Simulation summary

According to r2SCAN meta-GGA, La2Pu2O7 (space group Fd-3m) has a site-projected magnetic moment of Pu of 3.57 μB.

At the r²SCAN+U level, Ce4RhBr5 (space group C2/m) shows a site-projected magnetic moment of Rh of 0.13 μB.

According to r²SCAN+U+rVV10, NaCuNpCl6 (space group P-31c) has a site-projected magnetic moment of Np of 2.88 μB.

According to r2SCAN meta-GGA, MnNi14Sb (space group P4/mmm) has a site-projected magnetic moment of Mn of 3.64 μB.

According to r2SCAN meta-GGA, rhombohedral Li3PuS3 (lithium plutonium sulfide) (space group R-3) has a site-projected magnetic moment of Pu of 4.73 μB and a site-projected magnetic moment of S of -0.04 μB.

According to r2SCAN meta-GGA, cubic Nb-Cr compound NbCr (space group Pm-3m) has a site-projected magnetic moment of Nb of -0.39 μB and a site-projected magnetic moment of Cr of 1.23 μB.

At the r2SCAN meta-GGA level, rhombohedral Ni-Pd-Cu compound NiPd12Cu6 (space group R-3) shows a site-projected magnetic moment of Ni of 1.23 μB.

At the r2SCAN meta-GGA level, orthorhombic La-Co-Sn compound LaCoSn3 (space group Cmmm) shows a site-projected magnetic moment of Co of 0.93 μB.

According to r2SCAN meta-GGA, La3Cu2AmO8 (space group P4mm) has a site-projected magnetic moment of Am of 5.15 μB.

At the r2SCAN meta-GGA level, rhombohedral Mg4MnTa3N8 (magnesium manganese tantalum nitride) (space group R-3m) shows a site-projected magnetic moment of Mn of 3.84 μB.

According to r²SCAN+U, monoclinic RbBa2PuI8 (rubidium barium plutonium iodide) (space group P2/m) has a site-projected magnetic moment of Pu of 4.93 μB.

At the r²SCAN+rVV10 level, rhombohedral YScBiTe (yttrium scandium bismuth telluride) (space group R3m) shows a site-projected magnetic moment of Y of 0.22 μB and a site-projected magnetic moment of Sc of 0.10 μB.

According to r2SCAN meta-GGA, orthorhombic V-Cr-Al compound V12CrAl3 (space group Pmmm) has a site-projected magnetic moment of Cr of -1.81 μB.

At the r2SCAN meta-GGA level, tetragonal Fe-Rh-Zn-Al compound Fe2Rh4ZnAl (space group P4/mmm) shows a site-projected magnetic moment of Rh of 0.64 μB and a site-projected magnetic moment of Al of -0.04 μB.

According to r2SCAN meta-GGA, Fe4Pt5 (space group I4/mmm) has a site-projected magnetic moment of Fe of 3.34 μB.

At the r2SCAN meta-GGA level, cubic Mn-Fe-Pt-Al compound MnFePtAl (space group F-43m) shows a site-projected magnetic moment of Fe of 2.35 μB, a site-projected magnetic moment of Pt of 0.16 μB and a site-projected magnetic moment of Al of -0.08 μB.

According to r2SCAN meta-GGA, monoclinic Mn20Si12C (space group P2/m) has a site-projected magnetic moment of C of -0.33 μB.

At the r²SCAN+U level, cubic Ni2FeO4 (nickel iron oxide) (space group Fd-3m) shows a site-projected magnetic moment of Ni of -1.40 μB, a site-projected magnetic moment of Fe of 3.74 μB and a site-projected magnetic moment of O of 0.16 μB.

According to r²SCAN+U, Mg2CoNpO6 (space group R3) has a site-projected magnetic moment of Co of 2.58 μB and a site-projected magnetic moment of Np of 1.12 μB.

According to r2SCAN meta-GGA, tetragonal Sr-In-Al compound Sr5InAl2 (space group I4/mcm) has a site-projected magnetic moment of In of -0.17 μB.

At the r2SCAN meta-GGA level, cubic Ni-Rh-Zn-In compound NiRhZnIn (space group F-43m) shows a site-projected magnetic moment of Ni of 0.15 μB and a site-projected magnetic moment of Rh of 0.08 μB.

At the r²SCAN+U level, orthorhombic Cs2PuCl5 (cesium plutonium chloride) (space group Pnma) shows a site-projected magnetic moment of Pu of 4.67 μB.

At the r²SCAN+U+rVV10 level, rhombohedral CsK2VCl6 (cesium potassium vanadium chloride) (space group R3) shows a site-projected magnetic moment of V of 1.77 μB.

At the r2SCAN meta-GGA level, tetragonal Ti-Ni-Ga compound TiNi12Ga3 (space group P4/mmm) shows a site-projected magnetic moment of Ti of -0.11 μB.

According to r2SCAN meta-GGA, orthorhombic Rh-Pt-Al compound RhPtAl (space group Pnma) has a site-projected magnetic moment of Rh of 0.21 μB and a site-projected magnetic moment of Pt of 0.07 μB.

At the r2SCAN meta-GGA level, tetragonal Fe-Pd-Ag compound Fe2Pd9Ag (space group P4/mmm) shows a site-projected magnetic moment of Fe of 3.55 μB.

At the r2SCAN meta-GGA level, Ba8Au2S (space group C2/m) shows a site-projected magnetic moment of Au of -0.04 μB and a site-projected magnetic moment of S of 0.03 μB.

At the r2SCAN meta-GGA level, cubic FeCoAs (iron cobalt arsenide) (space group F-43m) shows a site-projected magnetic moment of Fe of 3.05 μB and a site-projected magnetic moment of Co of 1.04 μB.

According to r2SCAN meta-GGA, tetragonal ordered Ni3Sb0.5As0.5 (space group P4/mmm) has a site-projected magnetic moment of As of 0.03 μB.

According to r2SCAN meta-GGA, Cr2MnRu (space group P4mm) has a site-projected magnetic moment of Mn of 3.63 μB and a site-projected magnetic moment of Ru of -0.11 μB.

According to r²SCAN+U+rVV10, trigonal CsLiMnCl6 (cesium lithium manganese chloride) (space group P312) has a site-projected magnetic moment of Mn of 3.16 μB and a site-projected magnetic moment of Cl of -0.05 μB.

According to r2SCAN meta-GGA, cubic Y-Ru-Bi compound Y12Ru6Bi (space group Im-3) has a site-projected magnetic moment of Ru of 0.04 μB.